| formula | system | theory | remark | result |
|---|---|---|---|---|
| the gas-phase reaction CoCp2 + Si(OH)(NH2)3 → Co(OSi(NH2)3)Cp + CpH | second reactant: a molecular model of a silanol on nitride; surface modeled: silicon nitride | ωB97M-V//ωB97X-D3(BJ) | not checked against measurements; another of the model's groups binds in the highest saddle, which may lie too low; part of the path wasn't followed, so the barrier may be higher | ΔH‡(298 K) relative to separated reactants on the doublet surface 89.5 kJ mol⁻¹ |
| the gas-phase reaction S(NEtMe)2 → S(NHMe)(NEtMe) + C2H4 | - | PBE0-D3(BJ) | not checked against measurements | enthalpy of activation, ΔH‡, at T = 298 K for one step 276.0 kJ mol⁻¹; single-step entropy of the transition state relative to the reactants at 298 K and 1 bar -6 J/(mol K) |